Calculated properties

a-InGaZnO<sub>4</sub> obtained at a quenching rate of 270 K ps⁻¹, Ga atom (bonded to 4 O at 1.83 to 1.86 Å), pristine, quenched model 8
functional: LAK on r²SCAN geometries
remark: such values missed their lab check; a learned potential made the glass
nuclear quadrupole coupling constant C_Q of ⁷¹Ga: -19.1 MHz